CaPdSn (space group Pnma) by r2SCAN -> quadrupole coupling size (Pd) 118 MHz, highest NQR line (Pd) 34.8 MHz, field gradient Vzz (Sn) 11.5 ×10²¹ V/m², field gradient's asymmetry (Sn) 0.57
BaPt4Sn12 (space group Im-3) by r2SCAN -> states at the Fermi level per eV per atom of its element (Ba 5d) 0.33, states at the Fermi level per eV per atom of its element (Pt 5d) 0.13, states at the Fermi level per eV per atom of its element (Sn 5s) 0.039, states at the Fermi level per eV per atom of its element (Sn 5p) 0.48
Tl6BrCl5 (space group C2/m) by r2SCAN+rVV10 -> electron density of states mass 0.63 m_e, effective density of conduction states at 300 K 1.3e+19 per cm³, distance to the next conduction band 0.97 eV, hole mass 0.47 m_e, hole density of states mass 1.1 m_e, effective density of valence states at 300 K 3e+19 per cm³
MgRhPd6 (space group P4/mmm) by r2SCAN -> interband ε2 (3 eV) 11, interband ε2 (5 eV) 5.3
CsHgNpS3 (space group Cmcm) by r2SCAN+rVV10 -> theoretical band gap 0.44 eV
YPt2In (space group P21/m) by r2SCAN -> electrons per atom (filled shells, Y 4d) 1.9, band centre from the Fermi level (filled shells, Y 4d) -2.76 eV, electrons per atom (filled shells, Pt 5d) 9.0, band centre from the Fermi level (filled shells, Pt 5d) -3.19 eV, electrons per atom (filled shells, In 5s) 1.2, band centre from the Fermi level (filled shells, In 5s) -6.00 eV
SrCaSe2 (space group P4/nmm) by r2SCAN+rVV10 shifted to the HSE06 gap -> onset of direct absorption at 1 per μm 3.70 eV, theoretical onset above band gap 0.70 eV, onset of direct absorption at 10 per μm 3.86 eV, direct absorption at 589 nm 0.00 per μm, efficiency of an ideal solar cell 0.5 μm thick by direct absorption 0.7 %
Bi4MnS7 (space group C2/m) by r2SCAN -> mean Bader charge (Bi) 1.37 e, mean Bader charge (Mn) 1.29 e, mean Bader charge (S) -0.97 e